First-principles data

Q: What does PBEsol give for wurtzite-structure GaN containing 33.3 at.% zinc and 16.7 at.% niobium relative to total cations (0 GPa, Ga<sub>24</sub>Zn<sub>16</sub>Nb<sub>8</sub>N<sub>48</sub> quasirandom supercell, single configuration, one polar domain) (remark: the same calculation in r2SCAN+rVV10 missed its lab check)?
A: The piezoelectric strain constant d<sub>33</sub> is 9.2 pm/V, the piezoelectric strain constant d<sub>31</sub> is -3.5 pm/V, the piezoelectric strain constant d<sub>15</sub> is -2.5 pm/V and the thin-film piezoelectric coefficient d33,f along c, substrate-clamped is 6.20 pm/V.

Q: What does PBEsol give for Pca2_1 HfO<sub>2</sub>:(Gd,Ti) with 6.25% Gd and 3.12% Ti on the cation sublattice and 1.56% charge-compensating V_O on the O sublattice (fully relaxed (zero stress), one Hf<sub>29</sub>Gd<sub>2</sub>TiO<sub>63</sub> SQS realization, single ferroelectric domain, Voigt axes 1 ∥ long lattice vector and 3 ∥ P counted from fluorite) (remark: not checked against measurements)?
A: The piezoelectric strain constant d<sub>33</sub> is -1.5 pm/V, the piezoelectric strain constant d<sub>31</sub> is -2.8 pm/V, the piezoelectric strain constant d<sub>32</sub> is -1.8 pm/V, the piezoelectric strain constant d<sub>15</sub> is -2.1 pm/V, the piezoelectric strain constant d<sub>24</sub> is 9.0 pm/V and the thin-film piezoelectric coefficient d33,f along c, substrate-clamped is -3.03 pm/V.